Computed values

Task: estimate the r2SCAN result for Ta4MoC4 in P3m1, no. 156.
Answer: magnetization M 0.00 μB/atom

Q: What does HSE06 give for GdV2O4 in Pnma, no. 62?
A: The magnetization M is 0.00 μB/atom.

Q: What does r2SCAN+U+rVV10 give for Ca2Ti3O8 in C2/m, no. 12?
A: The magnetization M is 0.00 μB/atom.

Q: What does r2SCAN+rVV10 give for Mo3Se3I in R-3, no. 148?
A: The magnetization M is 0.00 μB/atom.

Q: What does optB86b-vdW give for AlSiCN in P3m1, no. 156?
A: The magnetization M is 0.00 μB/atom.

Q: What does r2SCAN give for BaCaTe4 in P4/nbm, no. 125?
A: The magnetization M is 0.00 μB/atom.

Q: What does r2SCAN give for zirconium nitride fluoride in P21/c, no. 14?
A: The magnetization M is 0.00 μB/atom.

Q: What does r2SCAN give for YRh3 in P63/mmc, no. 194?
A: The magnetization M is 0.00 μB/atom.

Q: What does r2SCAN+rVV10 give for La3GaSe6 in Cmc21?
A: The magnetization M is 0.00 μB/atom.

Q: What does r2SCAN+rVV10 give for potassium scandium double tungstate in P-3m1, no. 164?
A: The magnetization M is 0.00 μB/atom.

Q: What does r2SCAN give for praseodymium orthogallate in Pnma, no. 62 (remark: 4f moments left out)?
A: The magnetization M is 0.00 μB/atom.

Task: estimate the HSE06+D3 result for BaSnTeO6 in P312, no. 149.
Answer: magnetization M 0.00 μB/atom

Task: estimate the HSE06 result for corundum-type rhodium sesquioxide.
Answer: magnetization M 0.00 μB/atom

Q: What does r2SCAN+rVV10 give for ThFe2Si2 in I4/mmm, no. 139?
A: The magnetization M is 0.00 μB/atom.

Task: estimate the r2SCAN result for MgCdSe2 in P-4m2.
Answer: magnetization M 0.00 μB/atom

Q: What does r2SCAN give for CaIr2GaSi in P4/nmm?
A: The magnetization M is 0.00 μB/atom.

Q: What does r2SCAN+rVV10 give for Pr2TiO5 in Pnma, no. 62 (remark: 4f moments left out)?
A: The magnetization M is 0.00 μB/atom.

Task: estimate the r2SCAN+U+rVV10 result for β-FeMoO4 in C2/m.
Answer: magnetization M 0.00 μB/atom

Q: What does r2SCAN give for SmRu2Si2 in I4/mmm, no. 139 (remark: 4f moments left out)?
A: The magnetization M is 0.00 μB/atom.

Task: estimate the r2SCAN result for Pt2Ge3 in Pnma.
Answer: magnetization M 0.00 μB/atom

Task: estimate the r2SCAN result for CsCdAsO4 in P21/m, no. 11.
Answer: magnetization M 0.00 μB/atom

Task: estimate the r2SCAN result for Ti4MoCo3 in P4/mmm, no. 123.
Answer: magnetization M 0.17 μB/atom

Q: What does HSE06+D3 give for MgCN2 in R-3m?
A: The magnetization M is 0.00 μB/atom.

Task: estimate the r2SCAN result for Sc2Au in Pnma.
Answer: magnetization M 0.00 μB/atom